Simulation summary

- Co2NiSi3 (P-3m1): MACE-MPA-0 (machine-learned potential) enthalpy of formation -0.36 eV per atom
- Ba2Sr2SnS5 (Cm, #8): SCAN (remark: doubtful: it includes the strain energy of another functional's geometry) enthalpy of formation -2.02 eV per atom
- BaSiTe3 (P-1, #2): GGA-PBEsol enthalpy of formation -0.71 eV per atom
- Sc3Ag2Ga4 (C2/m, #12): BEEF-vdW (remark: doubtful: it includes the strain energy of another functional's geometry) enthalpy of formation -0.43 eV per atom
- Ba3Au2In7 (R-3m, #166): r2SCAN+D3(BJ)-ATM+SOC (remark: doubtful: it includes the strain energy of another functional's geometry) enthalpy of formation -0.56 eV per atom
- HfTa2Zr3GaBi2 (Amm2): vdW-DF3-opt2 (remark: doubtful: it includes the strain energy of another functional's geometry) enthalpy of formation -0.24 eV per atom
- LiCl (P42/mnm, #136): r2SCAN+D4 enthalpy of formation -2.09 eV per atom; vs expt.: LiCl (Fm-3m): formation enthalpy -2.117 eV/atom (298 K)
- Sr3Mg2Cu2As4 (P-3m1, #164): r²SCAN enthalpy of formation -1.04 eV per atom